[rev-vdW-DF2] adsorbed HI on Ru(0001) (cyclopentadienyl precoverage 1.9 nm⁻²), simulation cell of 1.59 nm² in the surface plane: shortest adsorbate-to-substrate I–Ru bond distance = 2.70 Å, I–H bond length in the adsorbate = 1.77 Å